Formula & Space group & Theory & Mean distance from the Sb site to its 7 nearest neighbours [Å] \\
\hline
CuSb2Se6 & #12 & r2SCAN+rVV10 & 2.986 \\